Computed values

compound, space group, system, theory, remark, result
Cr1 Ir3, "P6_3/mmc, No. 194", "neutral Cr vacancy defect, calculated in a cell of 24 atoms", r²SCAN, -, mean outward shift of the defect site's first shell of neighbours -0.016 Å; largest shift of a host atom 0.029 Å
Ga1 Hf2 N1(11-20) surface, "R-3m, No. 166", 4.8 Å thick film, PET-MAD-S 1.6 (machine-learned potential), -, surface energy 2.12 J/m²
Cu4 Ga3 Sn1 Sr2, "P-4m2, No. 115", "neutral Cu vacancy defect (site 3 of 3), calculated in a cell of 30 atoms", HSE06, -, density of states within about 0.4 eV of the Fermi level 0.386 states/eV per atom
cubic double perovskite strontium aluminum niobate, -, "Pb at the Al position, 1/4 substitution", MS-B86bl, doubtful, net spin moment of the cell 0.406 μB; largest spin moment on one atom 0.126 μB
Co1 In2 Sc3, "P4/mmm, No. 123", "neutral Co vacancy defect, 24-atom supercell, elemental reference states", PBEsol, -, defect formation energy 1.14 eV
CaAl2Si2-type BaMg2As2(11-20) surface, -, 13.4 Å thick film, r2SCAN+rVV10, -, ionization potential 4.22 eV
Ca1 In2 Pd4, -, "(100)-cut slab, slab thickness of about 12 Å, indexed in the ordered cell, Ca atoms nearest the surface replaced with Sr", PBEsol, -, density of states within about 0.2 eV of the Fermi level 0.396 states/eV per atom
Co1 Mo1 Ni2, "I4/mmm, No. 139", -, PET-OMat-S (machine-learned potential), -, bulk modulus 227 GPa